At the GGA-PBEsol level, HfZrSnS2Te3Se (space group Cm) (remark: doubtful: it includes the strain energy of another functional's geometry) shows a ΔE_mix vs. P1 HfZr2S2Te3Se and P1 HfSn2S2Te3Se of -9.302 meV atom⁻¹.